Computed values

## rubidium iron fluoride Rb2FeF5 in #123
B1WC results
calculated E_gap: 3.9 eV

## Bi2Sb4SeTe8 in #8, (001)-plane biaxial strain: +2.4%
HSE06+D3 results
calculated E_gap: 0.5 eV

## LuRuZn4 in F-43m
HSE06 hybrid DFT results
calculated E_gap: 0.0 eV

## C2H4N2Se2 in P21/c
HSE06+D3 results
calculated E_gap: 2.6 eV

## eta-manganese(II) nitride in #139, ↑↓↑↓ spin stacking of (100) planes
r2SCAN meta-GGA results
calculated E_gap: 0.0 eV

## In2Al3As3Sb2 in #44
OFR2 results
calculated E_gap: 0.5 eV

## silicon tetrafluoride (SiF4) in #15
vdW-DF-C09 results
calculated E_gap: 8.1 eV

## In2Ga3P2Sb3 in R3m
HSE06 hybrid DFT results
calculated E_gap: 0.0 eV

## ZrRuCoGe in F-43m
DFT (PBEsol) results
calculated E_gap: 0.0 eV

## AlBNSb in #156
DFT-LDA results
calculated E_gap: 0.0 eV

## Mn2CoZnC in P4/mmm
vdW-DF-cx results
calculated E_gap: 0.0 eV

## Fe3In intermetallic in #194, spin-parallel state
DFT (PBEsol) results
calculated E_gap: 0.0 eV